Calculated properties

DFT-r2SCAN run on Be2K2Si6O15 (Cmc2_1) finished: hole mass (along b) = 2.5 m_e, hole mass (along c) = 6.1 m_e, hole mass (along a) = 11 m_e
DFT-r2SCAN run on NiSbAs (P2/m) finished: states at the Fermi level per eV per atom of its element (Ni 3d) = 0.41, states at the Fermi level per eV per atom of its element (Sb 5s) = 0.055, states at the Fermi level per eV per atom of its element (Sb 5p) = 0.32, states at the Fermi level per eV per atom of its element (As 4s) = 0.058, states at the Fermi level per eV per atom of its element (As 4p) = 0.27
DFT-r2SCAN run on Sn2In5Ca4 (P2/m) finished: reflectance (450 nm) = 62 %, reflectance (550 nm) = 66 %, reflectance (633 nm) = 68 %, reflectance (650 nm) = 69 %
r²SCAN+rVV10 run on SnPd2Te3 (P-3m1) finished: elastic constant (C11) = 104 GPa, elastic constant (C12) = 44.6 GPa, elastic constant (C13) = 48.3 GPa, elastic constant (C33) = 71.6 GPa, elastic constant (C44) = 32.9 GPa, elastic constant (C14) = 17.4 GPa
DFT-HSE06 run on Ru7Ca2O18 (P-1) finished: calculated band gap = 1.16 eV
DFT-r2SCAN run on Mg2Li3SbS6 (C2/m) finished: electrons per atom (filled shells, Sb 5s) = 1.4, band centre from the valence band top (filled shells, Sb 5s) = -9.96 eV, electrons per atom (filled shells, Sb 5p) = 2.4, electrons per atom (filled shells, S 3p) = 5.1, band centre from the valence band top (filled shells, S 3p) = -1.79 eV
r²SCAN+rVV10 run on AsSe5 (Cm) finished: mean Bader charge (As) = 0.56 e, mean Bader charge (Se) = -0.11 e
r²SCAN+U run on Np3PaTl4O12 (R-3) finished: calculated band gap with spin-orbit coupling = 1.50 eV
DFT-r2SCAN run on NbHf2ScN4 (P2/m) finished: elastic constant (C11) = 469 GPa, elastic constant (C12) = 143 GPa, elastic constant (C13) = 177 GPa, elastic constant (C22) = 491 GPa, elastic constant (C23) = 179 GPa, elastic constant (C33) = 451 GPa
r²SCAN+U run on NiLi2SiO4 (Pc) finished: field gradient Vzz (Ni) = -5.57 ×10²¹ V/m², field gradient's asymmetry (Ni) = 0.88, quadrupole coupling size (Ni) = 21.8 MHz, highest NQR line (Ni) = 12.2 MHz, field gradient Vzz (Si) = -0.45 ×10²¹ V/m², field gradient's asymmetry (Si) = 0.80
r²SCAN shifted to the HSE06 gap run on cubic perovskite ZnAgF3 finished: onset of direct absorption at 10 per μm = 6.15 eV, direct absorption at 589 nm = 0.00 per μm, efficiency of an ideal solar cell 0.5 μm thick by direct absorption = 0.0 %
DFT-r2SCAN run on Ta2BaN4 (Cc) finished: elastic constant (C46) = -0.2 GPa